Simulation summary

| crystal | space group | system | functional | remark | result | observed |
|---|---|---|---|---|---|---|
| NiSi | P63/mmc | started as wurtzite | PBE | - | formation energy -0.02 eV per atom | NiSi (Pnma): formation enthalpy = -85.3 kJ/mol (298 K) |
| Co2CuAl | P4/mmm | - | PET-OMat-S (machine-learned potential) | without LO-TO splitting | highest zone-center phonon 318 cm⁻¹ | - |
| β-CuSe | - | +1.6% biaxial (001) strain at constant perpendicular cell length | vdW-DF-C09 | - | density of states within about 0.4 eV of the Fermi level 0.425 states/eV per atom; energy relative to the unstrained cell 6.808 meV/atom; mean in-plane stress, positive in tension 3.174 GPa | - |
| RuCoPtNi | Pmmm | - | PBE | - | magnetic moment 0.83 μB per atom | - |
| monoclinic ordered CdSe0.75Te0.25 | #8 | +3.38% shear deformation between [010] and [100] | WC | - | electron effective mass 0.05 electron masses | - |
| orthorhombic Ga2InP2As | #44 | -0.8% [100] uniaxial strain | r²SCAN | - | calculated band gap 1.20 eV | - |
| tetragonal Pb2SnNbO6 | #123 | P = 15 GPa | LDA | - | density of states within about 0.2 eV of the Fermi level 0.384 states/eV per atom | - |
| cubic BaSrFeH6 | #216 | - | optB88-vdW | - | volume 12.4 Å³ per atom | - |